DFT results

[VASP (mBJ)] 10-µm-thick 3C-BP drift layer with a doping concentration of 4 × 10¹⁶ cm⁻³: breakdown voltage = 90.2 V
[r2SCAN+rVV10] (101̄0) Ba₃ScPo₂Se₃ surface (space group P6₃/mcm, #193): surface energy = 0.48 J/m2
[r2SCAN meta-GGA] Mg₃Rh₈Tl₄Sn₃ (space group P4/mmm, #123): calculated band gap = 0.00 eV
[DFT (PBE)] BaRh₂ (space group P6/mmm, #191): volume = 25.9 Å³/atom
[r2SCAN meta-GGA] Dy₅Pd₂In (space group P2₁2₁2₁, #19): formation energy = -0.64 eV/atom
[r2SCAN meta-GGA] Cs₂Pd₃Hg₅ (space group R3̄m, #166), non-spin-polarized: volume = 29.2 Å³/atom
[r2SCAN+rVV10] RbRaBaPt (space group P3m1): magnetic moment = 0.00 μB/atom
[r2SCAN meta-GGA] PtGaGe (space group Pnma): density = 11.29 g/cm³, energy above competing phases = 219 meV/atom, cohesive energy = 4.40 eV/atom, states at Fermi level = 0.40 per eV per atom
[B3LYP-D3(BJ) saddle energies with OrbMol vibrations in transition-state theory] GeMe2(OMe)2, 450 °C: log10 of the selectivity for oxide = 1.86
[r2SCAN+rVV10] LaPdBi (space group P4̄m2, #115): formation energy = -1.05 eV/atom
[r2SCAN meta-GGA] Ba₂PtAg (space group P3̄m1, #164): calculated band gap = 0.00 eV
[DFT (PBE)] Cu₂Be (space group I4/mcm, #140): formation energy = -0.05 eV/atom
[our DFT code (r2SCAN)] CuGaSe₂ with Zn impurities at 10^19 cm⁻³, obtained under growth conditions of T = 850 °C, anion share 1 and Cu share 1: acceptor level = 0.0408 eV
[DFT (PBE)] La₂Ni₃ (space group P3̄m1, #164): density = 6.49 g/cm³, energy above competing phases = 88 meV/atom, cohesive energy = 4.79 eV/atom, states at Fermi level = 0.93 per eV per atom
[VASP (PBEsol with hybrid band edges)] crystal of GeO₂ grown at anion share 0.75 and a temperature of 1000 °C, with aluminum doping of 10^18 per cm³: acceptor level = 0.313 eV
[r2SCAN meta-GGA] GdCoGe (space group Pnma): formation energy = -0.57 eV/atom